Calculated properties

* 4H-carborundum in P6_3mc, No. 186, Ag_{C} defect, on the 2b site with 4 Si neighbours at a mean 1.88 Å: r2SCAN meta-GGA (remark: this charge state isn't settled) nearest-neighbour Ag–Si distance, charge state -1 2.28 Å, Δr(Ag) from the lattice site, q = -1 0.34 Å
* c-elemental silicon, Ag_{i} defect: HSE06 hybrid DFT nearest-neighbour Ag–Si distance, charge state +1 2.48 Å
* alpha-trisilicon tetranitride, Ag_{i} defect: r2SCAN meta-GGA (remark: this charge state isn't settled) nearest-neighbour Ag–Si distance, charge state -1 2.51 Å, nearest-neighbour Ag–N distance, charge state -4 2.48 Å
* zinc-blende GeSi in F-43m, Ag on Ge's site: DD-RSH-CAM nearest-neighbour Ag–Si distance, charge state -2 2.35 Å, Δr(Ag) from the lattice site, q = -2 0.02 Å
* ordered Ge0.25Si0.75 in P-4m2, No. 115, Ag_{Si} defect, an ordered alloy, on the 2g site with 2 Si + 2 Ge neighbours at a mean 2.38 Å: DD-RSH-CAM nearest-neighbour Ag–Si distance, charge state +1 2.48 Å, Δr(Ag) from the lattice site, q = +1 0.08 Å, nearest-neighbour Ag–Si distance, charge state 0 2.41 Å, Δr(Ag) from the lattice site, q = 0 0.16 Å, nearest-neighbour Ag–Si distance, charge state -1 2.41 Å, Δr(Ag) from the lattice site, q = -1 0.11 Å